Simulation summary

## Ti8Al2C3N3 [#164]
MACE-MPA-0 (machine-learned potential) results
lowest q = 0 optical phonon frequency ν_opt (minus sign if imaginary): 61.05 cm^-1

## ordered Cd0.5Zn0.5O [#156]
revPBE results
lowest q = 0 optical phonon frequency ν_opt (minus sign if imaginary): 77.93 cm^-1